LDA run on chalcopyrite copper gallium diselenide, at 4 gigapascals finished: calculated bandgap energy = 0.18 eV; vs observed: CuGaSe2 (I-42d) at ambient pressure: band gap 1.68 eV (bulk)
LDA run on ordered W0.75Mo0.25Ge0.25Si1.75 (#8), (001) plane strained biaxially by +3.6% finished: calculated bandgap energy = 0.00 eV